DFT results

With r2SCAN+rVV10, we obtain for an α-In2Se3-type monolayer of In2S3 (at +1% biaxial strain, uniform polarization reversal at fixed lattice) (remark: not checked against measurements) a switching barrier of 32.79 meV per 5-atom cell.
Calculations on the Ga₂S₃ analogue of monolayer α-In₂Se₃ (under -1% biaxial strain, homogeneous polarization switching with fixed lattice constants) with r2SCAN meta-GGA (remark: not checked against measurements) yield a switching barrier of 95.19 meV per 5-atom cell.
With r2SCAN meta-GGA, we obtain for the Ga₂Se₃ analogue of monolayer α-In₂Se₃ (under +4% biaxial strain, homogeneous polarization switching with fixed lattice constants) (remark: not checked against measurements) a switching barrier of 8.67 meV per 5-atom cell.